First-principles data

1. Cu$_{3}$AsS$_{4}$ (space group P-43m), P-for-Cu substitution, site fraction 1/12: HSE06 (remark: doubtful: it includes the strain energy of another functional's geometry) substitution energy 1.43 eV
2. Pt$_{3}$S$_{2}$Se$_{2}$Te$_{2}$ (space group P3m1), N-for-Se substitution (site 1 of 2), site fraction 1/8: rev-vdW-DF2 substitution energy 3.29 eV